Computed values

Crystal & Case & Theory & Remark & Result \\
\hline
a single Ir adatom on W(110) under 3% of biaxial tension & - & r2SCAN+rVV10 & this method missed its lab check on metal adatoms & adsorption energy from the free atom (negative if bound) -7.904 eV \\
Si-for-Ru substitution at the CSL interface of RuAl(110) and WC-type TaN(0001) (Ta-terminated) & substituting on the most open Ru site, one solute atom per 1.51 nm², matched at 6:10 surface cells, rotated by 24.7°, TaN strained by 1.6% and -0.5% & r2SCAN & not checked against measurements; an idealized interface, with no sites tried inside the TaN; a lower, rearranged form isn't counted & segregation energy from a substitutional site in bulk RuAl (negative if bound) -0.16 eV \\